DFT results

1. low-density non-crystalline InGaZnO₄ (mass density 5.53 g/cm³), O atom (bonded to 2 In and 2 Zn; 3.78 Å from the defect) at interstitial H (charge +1; as a hydroxyl; nearest metals Ga at 2.3 Å, In at 2.8 Å, In at 2.9 Å, In at 3.2 Å and In at 3.3 Å): DFT-r2SCAN (remark: such values missed their lab check; a learned potential made the glass) quadrupole coupling C_Q of ¹⁷O 3.36 MHz, field-gradient asymmetry η 0.62
2. Pbca Hf₀.₅Zr₀.₅O₂ with 3.12% Ge cation-site substitution and 1.56% uncompensated O-site vacancies, stress-free, one quasi-random Zr16Hf15GeO63 cell: DFT-r2SCAN (remark: not checked against measurements) energy relative to the polar Pca21 phase -4.7 meV per formula unit
3. α-cristobalite SiO2(101) with 4.9 single silanols per nm², etch step (*O)3Si(CF3) + HCl(g) → (*O)3SiCl + CHF3(g) (HCl replacing CF3), 1.63 nm² cell: HSE06-D3(BJ)//r2SCAN+rVV10 with a ωB97M-V cluster correction (remark: r2SCAN+rVV10 missed its lab check on barriers) activation barrier (from the adsorbed state) 2.82 eV, transition-state energy (relative to the separated reactants) 2.54 eV, reverse barrier (from the adsorbed products) 4.19 eV
4. Heusler Cu₂TiIn, r2SCAN structure: HSE06 + Boltzmann transport with a constant relaxation time (remark: the same calculation in r2SCAN missed its lab check on Hall coefficients for a constant mean free path) ordinary weak-field Hall coefficient at 295 K (negative if electron-like) -2.20 ×10⁻¹⁰ m³/C
5. alpha-alumina (No. 167), C_Al-F_O pair, charge 0, C1 symmetry, local vibrational mode: the 2nd highest of 2: DFT-r2SCAN (remark: may lie within the host's longitudinal optical band) share of the mode's kinetic energy (on the defect's C) 0.25, share of the mode's kinetic energy (on a nearby O) 0.22, share of the mode's kinetic energy (on an O 1.50 Å from the defect's C) 0.04, share of the mode's kinetic energy (on an O 1.52 Å from the defect's C) 0.03, share of the mode's kinetic energy (on an O 1.49 Å from the defect's C) 0.02, angle of the motion from the c axis (for the defect's C) 84 degrees
6. dissociation of TaBr₄* into TaBr₃* and Br* on N-terminated ε-TaN(10-11): optB88-vdW//rev-vdW-DF2 (remark: the same calculation in rev-vdW-DF2 missed its lab check) activation barrier from the adsorbed reactant 0.24 eV
7. MgO (magnesium oxide) (No. 225), Asᵢ: r2SCAN with HSE06 band edges (remark: a lower state may be missing; such peaks were too low in GaN) emission peak if radiative (electron capture at charge +2) 1.45 eV
8. wurtzite zinc oxide, Mg_Zn-Hᵢ pair, charge +1, Cs symmetry, atom: the defect's H, with 1 O as neighbours: DFT-r2SCAN single-atom (Einstein) wavenumber (stiffest axis, with all other atoms held) 3587 cm-1, single-atom (Einstein) wavenumber (middle axis, with all other atoms held) 610 cm-1, single-atom (Einstein) wavenumber (softest axis, with all other atoms held) 593 cm-1
9. H⁺ fragment ion production via e⁻ + Ga(O)H → GaO + H⁺ + 2e⁻ in the gas phase: PBE0-D3(BJ)//ωB97X-D3(BJ) (remark: not checked against measurements) thermochemical threshold energy at 0 K 16.48 eV
10. supported Rh_5 cluster on a single layer of WS₂, lowest form found, unreacted with the surface: r2SCAN+rVV10 (remark: this method missed its lab check) binding energy per atom against isolated adatoms (positive if bound) 0.88 eV, energy to detach one atom as an isolated adatom 1.16 eV, energy per atom relative to the bulk metal 2.24 eV, binding energy per atom against free atoms (positive if bound) 3.54 eV, energy to split into adsorbed clusters of 3 and 2 atoms 2.02 eV
11. the gas-phase dissociative electron attachment e⁻ + AlMe2(AsH3) → AlMe(AsH3)⁻ + CH3: B2GP-PLYP-D3(BJ)//ωB97X-D3(BJ) (remark: not checked against measurements) thermochemical threshold energy at 0 K 2.00 eV
12. reaction Cu(hfac)2(g) + 4 AlH3(N(CH3)3)(g) → CuAl2(s) + 2 AlH2(hfac)(g) + 4 N(CH3)3(g) + 4 H2(g), hfac: hexafluoroacetylacetonate: RPBE//rev-vdW-DF2 (remark: this method missed its lab check, putting depositions too far uphill) electronic reaction energy -3.93 eV, reaction free energy with each gas at 1 bar (200 °C) -7.26 eV, reaction free energy with each gas at 1 bar (300 °C) -7.89 eV, reaction free energy with each gas at 1 bar (400 °C) -8.53 eV
13. hydroxylated rutile SnO2(110), with 4.7 terminal OH and 4.7 bridging OH per nm², after adsorbing 0.8 HF per nm², 1.29 nm² cell: r2SCAN+rVV10 (remark: sensitive to the slab's thickness) number of broken back bonds in the cell 0.0
14. Ruddlesden-Popper-type Sr₅Ti₄O₁₃, (001) film at +2% biaxial strain, space group Cmc21, the ideal Ruddlesden-Popper cell's axes a ≤ b: DFT-PBEsol (remark: the same calculation in r2SCAN+rVV10 missed its lab check; the cell is polar, so this may be a frozen ferroelectric's response; r2SCAN+rVV10 missed a lab check of how strain shifts anatase's soft mode) soft-mode frequency along a 60 cm-1, soft-mode frequency along b 60 cm-1, soft-mode frequency along c 164 cm-1, soft-mode share of the ionic permittivity along a 0.11, soft-mode share of the ionic permittivity along b 0.11, soft-mode share of the ionic permittivity along c 0.10
15. Ir2P (Fm-3m), r2SCAN structure: DFT-HSE06 (remark: the lattice has imaginary phonons at 295 K in one or more functionals) ballistic conductance per area (across the (001) plane) 0.783 ×10¹⁵ S/m², ballistic conductance per area (across the (110) plane) 0.809 ×10¹⁵ S/m², ballistic conductance per area (across the (111) plane) 0.828 ×10¹⁵ S/m²
16. anatase (titanium dioxide), Fe_Ti, charge 0, spin 2, about D2d symmetry, nucleus: Ti with 6 O at 1.89 to 2.01 Å, 3.78 Å from the atom with the most spin, mean of 4 alike: PBEsol on HSE06 geometries (remark: not checked against measurements; the sign means little, as η is near 1) quadrupole coupling eQVzz/h of ⁴⁷Ti -6.84 MHz
17. w-AlN with Zn at 6.25% of the metal sites and charge-balancing vacancies at 2.08% of the N sites, stress-free, one quasi-random Al45Zn3N47 cell, single domain: DFT-HSE06 (remark: not checked against measurements) elastic constant C11 373 GPa, elastic constant C12 135 GPa, elastic constant C13 107 GPa, elastic constant C33 349 GPa, elastic constant C44 111 GPa
18. interstitial H near the Si₀.₇₅Ge₀.₂₅/Si(001) interface, with the Si₀.₇₅Ge₀.₂₅ pseudomorphic, 1.3 Å into the Si from interface 1, bonded to 2 Si at charge +1, bonded to 1 Si at charge -1, Fermi level at the VBM of Si0.75Ge0.25, against H2 molecules: DFT-r2SCAN (remark: one site in one model; not checked against measurements) formation energy (charge +1) 1.30 eV, formation energy (charge 0) 1.67 eV, formation energy (charge -1) 1.91 eV
19. the gas-phase reaction TiHI3 → TiI2 + HI: PBE0-D3(BJ) (remark: not checked against measurements; the saddle lies below the separated products; the functionals disagree widely; the products need a change of spin) activation enthalpy at 298 K (one step) 179.0 kJ/mol, activation entropy at 298 K and 1 bar (one step) 29 J/(mol K)
20. zinc-blende AlAs (F-43m), C on As's site next to a vacancy of As, in its lowest form at each charge: DFT-HSE06 (remark: not checked against measurements) change in formation energy at a hydrostatic volume change of -1.5% (charge 0) -303 meV, change in formation energy at a hydrostatic volume change of +1.5% (charge 0) 278 meV, change in formation energy at +2% biaxial strain in the (001) plane in the most favourable orientation (charge 0) 282 meV, change in formation energy at +1% strain under uniaxial stress along [110] in the most favourable orientation (charge 0) 34 meV
21. As₂Se₃ (arsenic triselenide) (No. 12), Siᵢ, with the pure elements as reservoirs: rev-vdW-DF2 with HSE06 band edges (remark: a lower state may be missing; not checked against measurements) formation energy with Fermi level in mid gap 0.41 eV, most stable charge with Fermi level in mid gap 2 e
22. clean (111) facet of Cu, reaction Ru(tmm)(CO)3 → Ru(tmm)(CO)2* + CO* (Ru(tmm)(CO)3 = tricarbonyl(trimethylenemethane)ruthenium) at a full inhibitor layer of benzotriazole (bound by benzotriazole → C6H4N3* + ½ H2; 4.7 per nm²), 1.48 nm² cell: r2SCAN+rVV10 (remark: not checked against measurements; a surface atom is drawn up, over an unknown barrier; from a constrained structure, not a true saddle) transition-state energy (relative to the separated reactants) 2.72 eV, activation barrier (from the adsorbed state) 3.18 eV, shift of the transition-state energy by the inhibitor (inhibited less uninhibited surface, each at its best site) 3.48 eV
23. monoclinic hafnium oxide, C_O-F_O pair, charge +2, spin 1/2, on the O site with 3 Hf at a mean 2.08 Å and the O site with 3 Hf at a mean 2.08 Å, about C1 symmetry, nucleus: F with 3 Hf at 2.15 to 2.25 Å, part of the defect, 2.74 Å from the atom with the most spin: DFT-HSE06 (remark: in a test radical the isotropic part was over 25% off the all-electron value) isotropic ¹⁹F hyperfine coupling a 69.1 MHz, axial ¹⁹F hyperfine coupling b (A∥ = a + 2b) 16.9 MHz
24. aqueous cleavage of the Sn-O bond of Sn(OH)3-OSn(OH)3 (a cluster model of SnO2) by oxalic acid, 3 further explicit waters, etchant at 1 mol/L, a path on which the metal first binds the new group: B3LYP-D4/C-PCM (remark: this method missed its lab check; rough, as its top isn't a saddle; the metal has fewer neighbors than in many solids, so may react far more easily than its film; the metal may hold too few waters; ωB97M-V's barriers on metals are below measured ones; forms with a further bridge, which can be much lower, were left out) Gibbs energy rise at 25 °C (between the two points that set ωB97M-V's barrier) 61.2 kJ/mol